Computed values

* rhombohedral Zn6Bi3As (zinc bismuth arsenide) [R-3m, rhombohedral]: PET-MAD-S 1.6 (machine-learned potential) B0 49 GPa
* tetragonal Ba2AsTaO6 [P4/mmm, tetragonal]: MACE-MPA-0 (machine-learned potential) B0 117 GPa
* trigonal LaYS3 (lanthanum yttrium sulfide) [P3m1, trigonal]: GGA-PBEsol B0 66 GPa
* orthorhombic SnGe9 (tin germanide) [Imm2, orthorhombic]: GFN1-xTB (tight binding) B0 69 GPa